With r2SCAN, we obtain for full-Heusler SnMnNi2 a crystal cohesive energy of 4.19 eV/atom.
With vdW-DF2, we obtain for rhombohedral indium(III) hydroxide in R-3, No. 148 a cell parameter a of 11.668 Å and a cell parameter along the c axis of 7.054 Å.